At the r2SCAN level, tetragonal Co1 Fe1 Ni2 Pt4 in I4/mmm, tetragonal shows a total magnetic moment per atom of 1.0 Bohr magnetons per atom.

According to PBEsol, orthorhombic Ru1 Ta1 in Cmmm, orthorhombic has a formation energy from the elements of -0.3 eV per atom.

At the MACE-MPA-0 (machine-learned potential) level, Zn substituting for Ge (4-fold site) in Ge3N4 in I41/amd (1 in 12) shows an energy of substitution of 0.4 eV.

At the vdW-DF-C09 level, tetragonal Ge1 La1 Ni1 in P4/nmm, tetragonal shows a density of states within about 0.4 eV of the Fermi energy of 0.841 states/eV per atom.

At the SCAN+rVV10 level, the (001) surface of RbBeF3 in P212121 (18.8 Å film) shows a calculated energy gap of 7.2 eV.

At the r2SCAN level, Ba substituting for K in K2LiScCl6 in I4/m (1 in 10) shows a calculated largest energy gap near the Fermi level of 4.415 eV and a calculated E_gap (HOMO-LUMO) of 0.000 eV.

According to BEEF-vdW, the (100) surface of orthorhombic Ag1 Ca6 Ga5 in Cmmm, orthorhombic (7.7-Å-thick slab) (remark: doubtful: the cells may differ in a second way, such as a distortion that only some of them made, so their differences needn't come from the stated change) has a WF of 3.5 eV.

At the HSE06 level, the (10-11) surface of Mg4YCu2 in R-3m (8.1 Å film) shows a calculated energy gap of 0.0 eV.

At the r2SCAN level, triclinic Co3 Mn1 Pt3 Re2 V3 in P-1, triclinic (remark: doubtful) shows a bulk modulus B of 209 GPa.

At the LDA level, tetragonal Br1 F1 Rb1 in I4/mmm, tetragonal shows a calculated energy gap of 2.1 eV.

At the PBEsol level, neutral Al on the Cu site (Al_Cu) in Heusler ScCu₂Al (supercell of 32 atoms) shows a density of states within about 0.4 eV of the Fermi energy of 0.325 states/eV per atom.

According to HISS, the (100) surface of tetragonal Ag2 Cu1 Sn1 Te4 in I-42m, tetragonal (9.2-Å-thick slab) has a WF of 5.3 eV.

According to LDA, the (010) surface of monoclinic Cu2 Ge1 Hg1 S1 Se3 in Cm, monoclinic (8.0-Å-thick slab) has an electron affinity (EA) of 4.6 eV.

According to MACE-MPA-0 (machine-learned potential), a neutral N vacancy defect (v_N) (site 3 of 5) in monoclinic Ga6 N5 Sb1 in Pm, monoclinic (pure-element reservoirs, 24-atom supercell) has a formation enthalpy of 0.6 eV.

According to r2SCAN, a Br substitutional on I (Br_I) in a sheet of Ca2 I6 Mn1 (1 out of 24) has a unit-cell parameter a of 7.603 Å, a thickness excluding van der Waals radii of 3.533 Å, a mean dopant–neighbour distance over the 3 closest atoms of 2.862 Å and a per-atom area change ΔA/A_0 of -0.557 %.

At the r2SCAN level, orthorhombic Co1 Rh3 Sc2 Sn2 in Fmmm, orthorhombic shows a density of states within about 0.4 eV of the Fermi energy of 0.595 states/eV per atom, a G_VRH of 62.44 GPa, a Young's modulus E in the Hill approximation of 166.1 GPa, a ΔE_mix vs. P4/mmm ScCo₂Sn and P4/mmm ScRh₂Sn of 36.69 meV/atom, an isotropic Poisson ratio (VRH) of 0.330 and a longitudinal acoustic velocity (polycrystalline average) of 5.238 km s⁻¹.

According to TASK, rhombohedral Ag1 Fr3 K2 Sb2 in R-3m, rhombohedral (remark: doubtful) has a harmonic average of the effective mass of holes over crystal directions of 1.575 m_0.

At the MACE-MPA-0 (machine-learned potential) level, the (110) surface of Ti2CO in I41/amd (4.5 Å film) shows a surface energy γ of 2.9 J/m2.

At the r2SCAN level, NaBiHf2O6 in C2/m shows a unit-cell parameter a of 11.16 Å, a lattice constant b of 5.713 Å and a c-axis lattice parameter of 5.612 Å.

According to r²SCAN-L, cubic Li1 Pd1 Sc1 Sn1 in F-43m, cubic has a calculated largest energy gap near the Fermi level of 0.415 eV and a calculated E_gap (HOMO-LUMO) of 0.415 eV.

According to HSE12, hexagonal Co5 Cu2 Ru1 in P-6m2, hexagonal (remark: doubtful: the cell isn't fully relaxed) has a density of states within about 0.4 eV of the Fermi energy of 0.406 states/eV per atom, a DOS spin polarization near E_F of -42.63 % and a max. atomic spin moment m_s of 2.227 μB.

According to r²SCAN+D3(BJ), a neutral V-on-W antisite (site 2 of 2) in WVS2Se2 in Pm (24-atom cell) has a density of states within about 0.4 eV of the Fermi energy of 0.278 states/eV per atom, a DOS spin polarization near E_F of -28.83 %, a total spin magnetic moment of the cell of 4.373 μB and a max. atomic spin moment m_s of 0.994 μB.

At the LDA level, the (110) surface of tetragonal Ca1 O2 Sr1 in P4/mmm, tetragonal (22.3-Å-thick slab) shows an electron affinity (EA) of 0.4 eV.

According to r2SCAN, PdAg2GaF6 in P-1 has a unit-cell parameter a of 5.148 Å, a lattice constant b of 5.322 Å and a c-axis lattice parameter of 5.483 Å.

According to vdW-DF2, an atomically thin sheet of orthorhombic Al1 Ge1 Te3 in Cmc2₁, orthorhombic (2L) has a WF of 5.4 eV.

At the HISS level, the (110) surface of orthorhombic Co2 Hf3 Zr1 in Pmc2₁, orthorhombic (7.6-Å-thick slab) shows a density of states within about 0.2 eV of the Fermi energy of 0.538 states/eV per atom.

According to r2SCAN, a Mo substitutional on Nb (Mo_Nb) in hexagonal Nb3 S4 in P6₃/m, hexagonal (1 out of 12) has an energy of substitution of 0.9 eV.

At the GW (G0W0@r²SCAN) level, a thin film exposing the (100) face of Hf2 Mg3 N6 Ti1 (with a thickness of about 13 Å, orientation given in the ordered crystal's own axes) shows a calculated direct band gap of 2.438 eV.

According to MACE-MPA-0 (machine-learned potential), monoclinic Hg3 Mg1 S1 Te3 in Pm, monoclinic has a Debye temperature Θ_D from the average sound velocity of 152.0 K.

According to rVV10, an atomically thin sheet of rhombohedral Ca1 P1 S3 in R-3, rhombohedral (3L) has a harmonic average of the effective mass of holes over crystal directions of 2.189 m_0.

According to r2SCAN, the (111) surface of cubic Sn1 Zr3 in Pm-3m, cubic (15.3-Å-thick slab) has a surface energy γ of 1.5 J/m2.

According to HSE06+D3(BJ), trigonal Hf2 Te6 Ti1 in P-31m, trigonal has a density of states within about 0.4 eV of the Fermi energy of 0.228 states/eV per atom.